## Cu3Pd8 (C2/m, monoclinic)
r²SCAN results
elastic constant (C11): 249 GPa
elastic constant (C12): 161 GPa
elastic constant (C13): 127 GPa
elastic constant (C22): 208 GPa
elastic constant (C23): 162 GPa
elastic constant (C33): 243 GPa

## NbUAgO6 (P-31c, trigonal)
r²SCAN results
distance to the next valence band: 0.02 eV